Calculated properties

compound  space group  functional  remark  formation energy from the elements [eV atom⁻¹]
CsRb3F2Br2  No. 139  LDA  -  -2.26
Ba2ZrSnO6  P4/mmm  r2SCAN  doubtful: it includes the strain energy of another functional's geometry  -3.06